DFT results

## C2/m Gd3BiO3(20-1) with a Fm-3m SrF2(111) overlayer
r²SCAN+rVV10 results
work of separation: 1.03 J/m²
shortest distance across: 2.27 Å
interface dipole: -3.00 eV

## Fm-3m MgO(100) with an Im-3m W(110) overlayer, fit 2
r²SCAN+rVV10 results
remark: this method failed a lab check: work of separation
work of separation: 0.868 J/m²

## Cmc2_1 Ge2ON2(100) with a Fm-3m Ag(111) overlayer
r²SCAN+rVV10 results
remark: this method failed a lab check: work of separation
work of separation: 2.08 J/m²

## PbBi2Se4 homobilayer
r²SCAN+rVV10 results
remark: this method failed a lab check: work of separation
work of separation: 0.297 J/m²

## Fm-3m ZrO2(110) with a Pbca HfO2(011) overlayer
r²SCAN+rVV10 results
work of separation: 2.15 J/m²
shortest distance across: 1.97 Å
interface dipole: 0.701 eV

## Fd-3m Bi2Ir2O7(100) on Pnma NiSi(001)
r²SCAN+rVV10 results
work of separation: 3.35 J/m²
shortest distance across: 1.62 Å
contact potential: -0.260 eV

## I41/amd Sn(110) on Pmmn Cu3Ge(100)
r²SCAN+rVV10 results
work of separation: 1.60 J/m²
shortest distance across: 2.57 Å
contact potential: -0.352 eV

## R-3m GeSb2Te4(0001) with a P-3m1 MgCl2(0001) overlayer, fit 2
r²SCAN+rVV10 results
work of separation: 0.172 J/m²
shortest distance across: 3.66 Å
interface dipole: -0.0332 eV

## Fm-3m KCl(100) on Fm-3m SnTe(100)
r²SCAN+rVV10 results
work of separation: 0.325 J/m²
shortest distance across: 3.43 Å
interface dipole: -0.852 eV

## I-42d CuInS2(101) with a P6_3/mmc K3Sb(10-10) overlayer
r²SCAN+rVV10 results
work of separation: 0.893 J/m²
shortest distance across: 2.82 Å
interface dipole: -2.94 eV

## Pm-3m SrTiO3(100) with an I4/mmm Na3PaF8(001) overlayer
r²SCAN+rVV10 results
work of separation: 0.986 J/m²
shortest distance across: 2.10 Å
interface dipole: -2.67 eV

## I-42d CuGaSe2(110) on Fd-3m Si(100), fit 3
r²SCAN+rVV10 results
work of separation: 1.20 J/m²
shortest distance across: 2.30 Å
interface dipole: 0.0974 eV

## I-42d AgAlTe2(103) with a R-3m CuRhO2(10-11) overlayer, fit 2
r²SCAN+rVV10 results
work of separation: 2.02 J/m²
shortest distance across: 1.76 Å
interface dipole: 0.176 eV

## P-43m Cu3NbS4(100) with a Fm-3m Cu(100) overlayer, fit 2
r²SCAN+rVV10 results
remark: this method failed a lab check: work of separation
work of separation: 1.09 J/m²

## R-3m CuAlO2(01-12) on Cmc21 BaZnF4(010)
r²SCAN+rVV10 results
work of separation: 0.951 J/m²
shortest distance across: 1.91 Å
interface dipole: 1.41 eV

## P4_2/mnm GeO2(110) with a Fd-3m MgRh2O4(100) overlayer
r²SCAN+rVV10 results
work of separation: 2.87 J/m²
shortest distance across: 1.82 Å
interface dipole: -0.293 eV